InTeS in Cmcm by PET-OMAD-S (machine-learned potential) (remark: without LO-TO splitting) => highest zone-center phonon 248 cm⁻¹
Ga3In2As4Sb in Cm by r²SCAN (remark: without LO-TO splitting) => highest zone-center phonon 252 cm⁻¹
V4NiPd in Cmmm by r²SCAN (remark: without LO-TO splitting) => highest zone-center phonon 310 cm⁻¹
CaLaZnTaO6 in Cm by HISS+SOC (remark: without LO-TO splitting) => highest zone-center phonon 829 cm⁻¹
Cu2Al2SeS3 in C2 by HSE06 (remark: without LO-TO splitting) => highest zone-center phonon 438 cm⁻¹
Hf6NiPt in Pm-3 by r²SCAN (remark: without LO-TO splitting) => highest zone-center phonon 204 cm⁻¹
Ge2Sb2O in Cmc21 by GGA-PBEsol (remark: without LO-TO splitting) => highest zone-center phonon 573 cm⁻¹
BaAgGaGe2 in I-4m2 by PET-MAD-S 1.6 (machine-learned potential) (remark: without LO-TO splitting) => highest zone-center phonon 189 cm⁻¹
MnCrB2 in Amm2 by r²SCAN (remark: without LO-TO splitting) => highest zone-center phonon 770 cm⁻¹
CsAg2RhF6 in R-3, uniaxial strain ∥ [11-20]: +0.8% by GGA-PBEsol (remark: without LO-TO splitting) => highest zone-center phonon 498 cm⁻¹
Cd3ZnTe4 in Amm2, -1.5% uniaxial strain along [100] by PET-OMat-S+D3(BJ) (machine-learned potential) (remark: without LO-TO splitting) => highest zone-center phonon 167 cm⁻¹
iron monoaluminide (FeAl) in Imma, (001) biaxial strain, ε = +3% by HSE06 (remark: doubtful: it relaxed to a cell whose proportions differ from the given one's by over 8%; without LO-TO splitting) => highest zone-center phonon 362 cm⁻¹